At the r2SCAN+rVV10 level, cubic AgCs2SbBr6 shows an electron DOS mass of 0.71 m0, a valence-band DOS effective mass of 1.01 m0, a smallest splitting between the lowest and next conduction bands near the conduction band minimum of 2.17 eV, an effective electron mass m_n* in the direction of lowest mass of 0.28 m0, a heaviest principal electron mass of 0.28 m0 and an energy of the lowest opposite-spin conduction state above the conduction band minimum of 0.00 eV.